compound, case, theory, d(Ni–P) in the adsorbate [Å], d(F–P) in the adsorbate [Å]
"Ni(PF₃)₄ adsorbed on the CH₃-precovered (3.9 nm⁻²), Ni/Si-terminated NiSi(111) surface", 1.54 nm² cell, rev-vdW-DF2, 2.10, 1.58